DFT results

ErNaCl4(001) (No. 13), film thickness 6.8 Å; HSE06; calculated band gap E_g 4.63 eV
Ga2PdPtZr2 (No. 38); SG4; DOS within ~0.4 eV of E_F 0.605 states/eV per atom
Rh5Ti4Sc (No. 123); PET-MAD-S 1.6 (machine-learned potential) (remark: without LO-TO splitting); highest phonon wavenumber at q = 0 (without LO–TO splitting) 275 1/cm
In5SnSe6 (Cm), far pair; r2SCAN (remark: doubtful: the average over energy may be far from the value at the Fermi level itself, and can even change the other way); DOS within ~0.4 eV of E_F 0.144 states/eV per atom
BaAg2SnS3Se (P1), Hg substituting for Ag (site 2 of 2), 1 in 8; r2SCAN; substitutional energy 0.95 eV
Ba2InPbP, (010) film, about 10 Å thick (on the ordered crystal's own axes), with Ga for the outermost In; vdW-DF-C09; WF 2.75 eV
aragonite CaCO3(001) (No. 62), film thickness 4.0 Å; MS-PBEl (remark: doubtful: it includes the strain energy of another functional's geometry); surface energy σ 0.52 J m-2; vs experiment: CaCO3 (R-3c): surface energy 0.23 J/m² (single crystal, 298 K)
Sn2TiZrS8 (No. 10), Cl atom occupying a S lattice site (next to 2 Sn and 1 Ti), 1 in every 16 substituted; r2SCAN+D3(BJ); unit-cell edge length a 6.349 Å; lattice parameter b 3.610 Å; cell parameter along the c axis 11.72 Å; avg. dopant–NN distance (3 neighbors) 2.677 Å; lattice volume change on a per-atom basis 0.962 %
Al3BNP3(010) (No. 8), film thickness 3.5 Å; HSE06; calculated band gap E_g 3.03 eV
CrIrSc2O8 (No. 65); PBEsol; DOS within ~0.4 eV of E_F 0.453 states/eV per atom; spin polarization around the Fermi energy 21.42 %; Hill shear modulus 84.84 GPa; Young's modulus E in the Hill approximation 223.6 GPa; maximum local spin moment 1.224 μB; polycrystalline Poisson's ratio ν (Hill average) 0.318
Hf3ZrCN3 (Pm-3m), neutral C vacancy, 32-atom cell, from the pure elements; PBEsol; formation energy 1.85 eV
Zn3AsPO8 (No. 1); HSE06; hole effective mass (harmonic mean over directions) 2.034 m₀; median optical transition energy 12.71 eV